DFT results

We ran DFT-PBE on the Co2Cu2Al (001) surface (I4/mmm, No. 139) (21.9 Å thin film) and found that its mean distance to the nearest neighbour is 2.461 Å, its distance between the film's outermost nuclei is 20.29 Å and its shortest distance between two atoms is 2.441 Å. When the (101) surface of CuAl2-type Ta2Ni (I4/mcm) (9.6 Å film) is calculated with DFT-PBE, the mean distance to the nearest neighbour is 2.544 Å, the distance between the film's outermost nuclei is 7.974 Å and the shortest distance between two atoms is 2.435 Å. When the LiFeSSe (11-20) surface (P3m1, No. 156) (3.5 Å thin film) is calculated with DFT (LDA) (remark: doubtful), the mean distance to the nearest neighbour is 2.263 Å, the distance between the film's outermost nuclei is 2.063 Å and the shortest distance between two atoms is 2.122 Å. We ran DFT-PBEsol on the CeFeSi (100) surface (P4/nmm, No. 129) (8.0 Å thin film) and found that its mean distance to the nearest neighbour is 2.390 Å, its distance between the film's outermost nuclei is 6.241 Å and its shortest distance between two atoms is 2.308 Å. When the (001) surface of rock-salt SnSb (Fm-3m) (15.2 Å film) is calculated with DFT-PBEsol, the mean distance to the nearest neighbour is 2.956 Å, the distance between the film's outermost nuclei is 12.11 Å and the shortest distance between two atoms is 2.910 Å. When the CoFe (010) surface (Cmmm, No. 65) (8.0 Å thin film) is calculated with DFT-PBEsol, the mean distance to the nearest neighbour is 2.376 Å, the distance between the film's outermost nuclei is 6.079 Å and the shortest distance between two atoms is 2.339 Å. When the ZrTa2C3 (001) surface (Immm, No. 71) (19.3 Å thin film) is calculated with DFT-PBE, the mean distance to the nearest neighbour is 2.232 Å, the distance between the film's outermost nuclei is 17.78 Å and the shortest distance between two atoms is 2.116 Å. When a sheet of Sn3SSe5 (Cm) (1 layer) is calculated with r2SCAN+D3(BJ), the mean distance to the nearest neighbour is 2.665 Å, the height between the outermost atoms is 3.201 Å, the lattice constant a is 3.797 Å and the lattice constant b is 19.69 Å. We ran DFT-PBEsol on the Mo3TlTe3 (10-10) surface (P63/m, No. 176) (8.2 Å thin film) and found that its mean distance to the nearest neighbour is 2.802 Å, its distance between the film's outermost nuclei is 5.992 Å and its shortest distance between two atoms is 2.626 Å. When the Ti4CN (100) surface (Cmmm, No. 65) (7.1 Å thin film) is calculated with DFT-PBE, the mean distance to the nearest neighbour is 2.066 Å, the distance between the film's outermost nuclei is 6.024 Å and the shortest distance between two atoms is 2.017 Å. When the Ga2AlSbAs2 (11-20) surface (P3m1, No. 156) (8.2 Å thin film) is calculated with DFT-PBEsol, the mean distance to the nearest neighbour is 2.471 Å, the distance between the film's outermost nuclei is 7.181 Å and the shortest distance between two atoms is 2.425 Å. When the Ti3Mo4 (110) surface (C2/m, No. 12) (4.2 Å thin film) is calculated with DFT-PBE, the mean distance to the nearest neighbour is 2.456 Å, the distance between the film's outermost nuclei is 2.828 Å and the shortest distance between two atoms is 2.443 Å. When the Hf2CoAuSn2 (11-20) surface (R3m, No. 160) (4.4 Å thin film) is calculated with DFT-PBEsol, the mean distance to the nearest neighbour is 2.499 Å, the distance between the film's outermost nuclei is 2.799 Å and the shortest distance between two atoms is 2.296 Å. We ran rev-vdW-DF2 on an isolated sheet of HfPtS4 (P2/m, No. 10) (1-layer-thick film) (remark: doubtful: the cell's symmetry or starting geometry may have kept it from a lower structure) and found that its mean distance to the nearest neighbour is 2.448 Å and its height between the outermost atoms is 2.971 Å. When the InGaAsBi (11-20) surface (R3m, No. 160) (6.6 Å thin film) is calculated with DFT-PBEsol, the mean distance to the nearest neighbour is 2.565 Å, the distance between the film's outermost nuclei is 5.031 Å and the shortest distance between two atoms is 2.419 Å. When an isolated sheet of TiSnS4 (P2/m, No. 10) (1-layer-thick film) is calculated with PBE+D3(BJ), the mean distance to the nearest neighbour is 2.473 Å, the height between the outermost atoms is 2.921 Å, the lattice constant a is 3.518 Å and the lattice constant b is 6.230 Å. We ran DFT-PBEsol on the InNbSi2 (11-20) surface (R3m, No. 160) (3.4 Å thin film) and found that its mean distance to the nearest neighbour is 2.561 Å, its distance between the film's outermost nuclei is 2.566 Å and its shortest distance between two atoms is 2.435 Å. We ran DFT-PBEsol on the RuCuAl4 (101) surface (P4/mmm, No. 123) (13.4 Å thin film) and found that its mean distance to the nearest neighbour is 2.450 Å, its distance between the film's outermost nuclei is 11.03 Å and its shortest distance between two atoms is 2.400 Å. We ran PBE+D3(BJ) on a sheet of MgZnCl4 (C2/m) (2 layers) and found that its mean distance to the nearest neighbour is 2.480 Å, its height between the outermost atoms is 8.668 Å and its mean spacing of the layers is 5.893 Å. We ran DFT-PBEsol on the (0001) surface of RbMo3Te3 (P63/m) (4.6 Å film) and found that its mean distance to the nearest neighbour is 2.773 Å, its distance between the film's outermost nuclei is 2.434 Å and its shortest distance between two atoms is 2.575 Å. We ran DFT-r2SCAN on the niobium nitride (110) surface (I41md, No. 109) (5.1 Å thin film) and found that its mean distance to the nearest neighbour is 2.115 Å, its distance between the film's outermost nuclei is 4.018 Å and its shortest distance between two atoms is 2.091 Å. We ran DFT-PBEsol on the NiCu5 (010) surface (C2/m, No. 12) (7.5 Å thin film) and found that its mean distance to the nearest neighbour is 2.443 Å, its distance between the film's outermost nuclei is 6.125 Å and its shortest distance between two atoms is 2.438 Å. When the Mg3SSeTe (100) surface (Imm2, No. 44) (4.3 Å thin film) is calculated with DFT-PBEsol, the mean distance to the nearest neighbour is 2.468 Å, the distance between the film's outermost nuclei is 4.876 Å and the shortest distance between two atoms is 2.366 Å. We ran DFT-r2SCAN on the (100) surface of stishovite (SiO2) (P42/mnm) (6.3 Å film) and found that its mean distance to the nearest neighbour is 1.721 Å, its distance between the film's outermost nuclei is 5.953 Å and its shortest distance between two atoms is 1.683 Å.